r2SCAN on r2SCAN+rVV10 geometries gives an O atom (in MoO2; bonded to Mo; accepting an H bond from O; one of 2 alike) of the adsorbed product of the step O-H* + O-MoO2Cl* → (O)2MoO2* + HCl (earlier: MoO2Cl2 binds at O-H and loses Cl as HCl) on amorphous InGaZnO4 with 6.9 OH per nm² (coverage 0.86 per nm²) (remark: one small patch, and a learned potential made the glass; the surface is metastable, as it has a lower form; the product may have lower forms) a Bader charge on O in the ground state of -0.96 e, an atoms-in-molecules (AIM) charge on O with the core vacancy present and its charge counted of -0.61 e and a ΔN_Bader of the adsorbate (core-hole state minus ground state, overestimates charge transfer) of 0.41.